Calculated properties

According to r²SCAN with the gap of HSE06, with independent particles, calcite-type FeBO3 (R-3c) has a film extinction coefficient at 193 nm of 0.66 and a thin-film refractive index (n) at λ = 193 nm of 1.53.

According to r²SCAN, Ni5Zn2Sn (I4/mmm, no. 139) has a bulk modulus of 178 GPa.

At the a photodiode's simulation (drift-diffusion, with HSE06's gap and carriers and r²SCAN+rVV10's spectrum) level, SiTe (Cmc21, no. 36) shows a photodiode 3 dB bandwidth of 4.82 GHz, a bandwidth-efficiency product of 2.32 GHz, a saturation current density J_sat of 823.4 A/cm² and a QE at 980 nm of 48 %.

At the r²SCAN+U, with HSE06's ε∞ level, Ba2VSi2O8 (P4bm) shows a maximum electromechanical coupling coefficient k_t² of 6.9 %, a largest g33 over all crystal orientations of 112.0 mV m/N, a max. harvester FoM e31,f²/ε of 3.0 GPa and a max. thickness-shear k² of 13.2 %.

At the r²SCAN level, Cr8Rh (001) (I4/mmm, no. 139) shows a specific surface energy of 2.2 J/m².

At the Eliashberg theory (on r²SCAN's linear response, with PBEsol's spin-orbit correction) level, Ta3W4 (I4/mmm, no. 139) shows a Sommerfeld coefficient γ (r2SCAN, SOC-corrected where applicable) of 11.74 mJ/(mol K²), an anisotropic Eliashberg Tc with the r2SCAN functional (incl. SOC correction, if any) of 0.0 K, a total EPC strength of 0.281, a Tc (iso. Eliashberg, r2SCAN, incl. any SOC correction) of 0.0 K, a λ⟨ω²⟩ (r2SCAN, with any SOC correction) of 98 meV² and a logarithmic average phonon frequency ω_log of 16.8 meV.

At the r²SCAN level, the (012) surface of ScAlO3 perovskite (Pnma) shows a specific surface energy of 1.9 J/m².

According to r²SCAN, Cu2Ag3 (103) (P4/nmm, no. 129) has a specific surface energy of 1.2 J/m².

At the r²SCAN level, MgFeTi4O10 (Amm2, no. 38) shows a volume of 11 A^3/atom.

At the phonons alone in PBEsol, with the spins held in order, at 300 K level, Fe9Co7 (Pm-3m, no. 221) shows a mean free path of conduction electrons at 300 K limited by lattice vibrations alone of 58.5 nm and a ρph(300 K) of 2.39 μΩ·cm.

At the r²SCAN level, MgBeSi2P4 (I-4, no. 82) shows a maximum directional lattice thermal conductivity at 300 K from the Boltzmann transport equation with r2SCAN of 36.34 W/(m·K).

At the r²SCAN+rVV10 level, HfPt8 (110) (I4/mmm, no. 139) shows a specific surface energy of 2.3 J/m².

At the HSE06+D3 level, 3R-GaSe shows a low-frequency dielectric constant of 9. As measured, GaSe (phase not stated) has a static permittivity of 10.6 (in the basal plane).

According to r²SCAN, V2GaN (10-10) (P63/mmc, no. 194) has a WF of 3.9 eV.

According to HSE06, Sr3Al2As4 (C2/c, no. 15) has a 300 K lattice thermal conductivity (LTC) along a from the Peierls–Boltzmann equation using HSE06 of 1.75 W/(m·K), a b-axis lattice thermal conductivity at 300 K (HSE06, phonon BTE) of 1.83 W/(m·K), a lattice part of the thermal conductivity parallel to c at 300 K (Boltzmann transport theory, HSE06 hybrid DFT) of 1.48 W/(m·K), a cutoff MFP giving half of the total lattice thermal conductivity at 300 K by the BTE with the HSE06 hybrid functional of 31.1 nm, an average lattice thermal conductivity without isotope scattering at 300 K from the Boltzmann transport equation using HSE06 of 1.69 W/(m·K) and a four-phonon scattering fraction for heat-carrying phonons at 300 K (BTE, HSE06) of 11.1 %.

At the r²SCAN level, Zr2AsO2 (I4/mmm) shows a site magnetic moment (max.) of 0.15 Bohr magnetons, a saturation magnetization of 0.00 T and an energy advantage of parallel spin alignment over the best alternative arrangement of -16 meV per magnetic atom.